Computed values

Compound & Case & Method & Remark & Result \\
\hline
silylated amorphous SiO$_2$ at coverages of 2.1 nm⁻² for OSi(CH3)3 and 2.1 nm⁻² for OH & band of the rock of CH3 bonded to Si (mixed with the bend of OH bonded to Si; antisymmetric Si-C stretch of CH3 bonded to Si; the highest in wavenumber of 3 such; 11 modes per cell), 1.5 nm² cell & PBEsol & such values missed their lab check in r2SCAN+rVV10; one small patch, and a learned potential made the glass & intensity-weighted band center in the harmonic approximation 841 cm^-1 \\
H/Si(100)-(2×1) at 1 ML coverage (one H on each dimerized Si) & band of the rock of CH3 bonded to O (4 modes per cell) at the reacting site after the step Si-H* + Si(nPr)(OMe)3 → Si-Si(nPr)(OMe)2* + MeOH, 1.2 nm² cell & r2SCAN+rVV10 & the product may have lower forms & intensity-weighted band center in the harmonic approximation 1194 cm^-1; harmonic wavenumber ν̃ of the deuterated analogue (D instead of H) 926 cm^-1 \\
monoclinic HfO$_2$ & tungsten-silicon pair (W$_{\mathrm{Hf}}$–Si$_{\mathrm{Hf}}$), charge +2, C1 symmetry, local vibrational mode: the 2nd highest of 2, mainly a stretch of O-Si & RPBE at r2SCAN's lattice & its lab check passed, but had no case like this & mode frequency (harmonic) 844 cm^-1 \\
gaseous LuBr3⁺ & doublet, cation of: lutetium tribromide & ωB97X-D3(BJ) & - & mode 1 harmonic frequency (6 modes sorted low to high) 39 cm^-1; mode 2 harmonic frequency (6 modes sorted low to high) 42 cm^-1; mode 3 harmonic frequency (6 modes sorted low to high) 129 cm^-1; mode 4 harmonic frequency (6 modes sorted low to high) 189 cm^-1; mode 5 harmonic frequency (6 modes sorted low to high) 242 cm^-1; mode 6 harmonic frequency (6 modes sorted low to high) 289 cm^-1 \\
otherwise H-terminated Ge(110) & band of the bend of GeH bonded to three Ge (4 modes per cell) at the reacting site after the step SiH4(g) → SiH3* + H* (at two bonded surface atoms (bare Ge and bare Ge)), 1.4 nm² cell & PBEsol & the product may have lower forms & intensity-weighted band center in the harmonic approximation 542 cm^-1 \\
(0001)-oriented α-Al$_2$O$_3$ with a hydroxylated surface (15.3 bridging OH sites/nm²) & loss peak (mostly the O-H stretch of OH bonded to two Al; the lower in wavenumber of 2 such) in the infrared difference spectrum (after less before, reacting groups only, field normal to the surface, 20 cm-1 line width) of the step O-H* + O-HfCl3* → (O)2HfCl2* + HCl (earlier: HfCl4 binds at O-H and loses Cl as HCl), 1.4 nm² cell & r2SCAN+rVV10 & such values missed their lab check in r2SCAN+rVV10; the product may have lower forms & harmonic normal-mode frequency 3793 cm^-1 \\
β-Si3N4(0001) with 6.0 NH2 and 6.0 NH per nm² & band of the symmetric N-H stretch of hydrogen-bonded NH2 bonded to N (one mode per cell) at the reacting site after the step N-MoF5* + N2H4 → N-MoF4(NHNH2)* + HF (earlier: MoF6 binds at N-H and loses F as HF; one surface proton had also moved), 1.5 nm² cell & PBEsol & such values missed their lab check in r2SCAN+rVV10; the product may have lower forms & harmonic normal-mode frequency 3286 cm^-1 \\
hydroxylated bixbyite In$_2$O$_3$(111) surface with 3.4 bridging OH/nm² & band of the Si-O stretch of O bonded to two In and Si (one mode per cell) at the reacting site after the step O-H* + SiMe3(NMe2) → O-SiMe3* + HNMe2, 1.8 nm² cell & rev-vdW-DF2 & such values missed their lab check in r2SCAN+rVV10; the product may have lower forms & harmonic normal-mode frequency 891 cm^-1 \\